Computed values

| Compound | Space group | System | Functional | Result |
|---|---|---|---|---|
| LiHg2TlTe4 | Ama2 | - | GGA-PBEsol | D_calc 6.894 g cm⁻³; mean nearest-neighbour distance 2.754 Å; a-axis length 9.173 Å; cell length b 9.163 Å; cell length c 12.87 Å |
| carbon ditelluride | P42/mnm | at p = 0.5 GPa | HSE06+D3 | computed band gap 1.63 eV |